NTe (P-6m2, #187) / r²SCAN+rVV10 / ΔHf: 1.48 eV/atom
Ti3GeO (Pm-3m, #221) / TM (remark: doubtful) / ΔHf: -1.31 eV/atom
GaAg2Ca3 (P4/mmm, #123) / LDA (remark: doubtful: it includes the strain energy of another functional's geometry) / ΔHf: -0.37 eV/atom
Si2H7N3O2 (P-1, #2) / HSE06+D3(BJ) / ΔHf: -0.20 eV/atom
AlIn5N3Sb3 (P3m1, #156) / HSE06 (remark: doubtful: it includes the strain energy of another functional's geometry) / ΔHf: 0.14 eV/atom
C5H4N2Se2 (P21/m, #11) / LDA (remark: doubtful: it includes the strain energy of another functional's geometry) / ΔHf: 0.02 eV/atom
BaCuAs (I41md) / MACE-MPA-0 (machine-learned potential) / ΔHf: -0.73 eV/atom
Fe2YbGe2 (I4/mmm, #139), in the ferromagnetic phase / r²SCAN+rVV10 / ΔHf: -0.40 eV/atom